LiMgNaS2 [P3m1, trigonal] by r2SCAN -> volume per atom 20 Å^3/atom
rock-salt scandium(III) nitride [Fm-3m, cubic] by G0W0@r²SCAN -> smallest direct bandgap in single-shot GW (G₀W₀) with spin–orbit effects 2.11 eV, theoretical energy of the minimum direct gap above Eg in G₀W₀ with SO coupling 1.02 eV
CaPbO3 [Pnma] by PBE0 -> theoretical minimum direct energy gap 2.45 eV, theoretical band gap with SOC 2.43 eV, ρ_calc 7.25 g/cm³, energy above the convex hull of competing phases 25 meV atom⁻¹
Ni5Se2Sn [I4/mmm, tetragonal] by r2SCAN -> E_f -0.3 eV/atom